Calculated properties

Co4O8Si [F-43m, #216]; r2SCAN+U; K0 184 GPa
AsBiSe2 [R-3m, #166]; DFT (PBEsol); K0 55 GPa
Ag2AuGe2P6Si3 [I-42m, #121]; r2SCAN meta-GGA; K0 84 GPa
Bi2Cs3O12V3 [P63, #173]; r2SCAN meta-GGA; K0 22 GPa